Formula, Symmetry, System, Functional, Remark, Result
Nb2WS6, C2/m, "2D sheet, 2 layers thick", r2SCAN-L, doubtful, mean density of states in a window of roughly ±0.2 eV centred on E_F 0.344 states/eV per atom
Sn2PtS5Se, -, "neutral Sn vacancy (next to 6 S) in a sheet, 27-atom simulation cell", HSE06, doubtful, IP 6.02 eV
La4Sn2O, I4/mmm, -, r2SCAN, -, theoretical band gap 0.00 eV
Cs2PoAt6, Fm-3m, -, HSE06, -, heat of formation -1.18 eV atom⁻¹
PtS2O8, C2/m, "Sb substituting for Pt, 1 in 4", HSE06+D3(BJ), -, theoretical occupied-unoccupied gap 1.360 eV; cell spin magnetic moment 1 μB; maximum atom-resolved spin moment 0.372 μB
Hf2SSe3, -, "As-on-S substitution in a sheet, 25% As doping", r2SCAN, -, thickness t measured between outermost atomic centres 3.220 Å; average nearest-neighbor distance at the 3-coordinate dopant site 2.639 Å; per-atom area change ΔA/A_0 -0.432 %
Hf3TaSiC, Aem2, -, HSE06, -, cell volume per atom 16.0 Å³ per atom
Ba3LaAg4, P4/mmm, "(110) surface plane, slab thickness = 5.6 Å", HISS, doubtful: it includes the strain energy of another functional's geometry, surface formation energy 0.44 J/m2